DFT results

| Crystal | Space group | System | Functional | Result | measured |
|---|---|---|---|---|---|
| orthorhombic ordered Si0.5Ge0.5 | Amm2 | shear strain of +4.5% between the [100] and [001] directions | TASK | theoretical smallest direct gap 0.932 eV | - |
| RbAgI2O6 | Pm | on the lattice of RbKI2O6 | GGA-PBEsol | theoretical smallest direct gap 2.052 eV | - |
| CaAl2Te4 | Cccm | - | r²SCAN | theoretical smallest direct gap 1.968 eV | - |
| rhombohedral ScSb3SeTe5 | R3m | - | B3LYP | theoretical smallest direct gap 0.847 eV | - |
| monoclinic Sr6SeSTe4 | C2/m | - | PBE0 | theoretical smallest direct gap 3.321 eV | - |
| cubic ordered Sc0.75Al0.25N | Pm-3m | under an applied pressure of 10 GPa | LDA | theoretical smallest direct gap 0.200 eV | - |
| monoclinic La2Se3 | C2/c | - | evGW0@r²SCAN | theoretical smallest direct gap 3.196 eV | La2Se3 (I-43d): band gap 2.3 eV |
| tetragonal ordered In0.8Al0.2As | I-4m2 | - | HSE | theoretical smallest direct gap 0.762 eV; hole mass (harmonic mean over directions) 0.111 m_e | - |
| orthorhombic Na2SiS3 | Cmc21 | - | GGA-PBEsol | theoretical smallest direct gap 3.090 eV | - |
| Pb2SrS3 | P-3m1 | - | MS0 | theoretical smallest direct gap 1.518 eV | - |
| orthorhombic InAl2NP2 | Imm2 | - | MS2 | theoretical smallest direct gap 1.284 eV | - |
| CdAl4As4S | R3m | +1.5% biaxial strain in the (0001) plane, other dimensions held | r²SCAN0 | theoretical smallest direct gap 3.223 eV | - |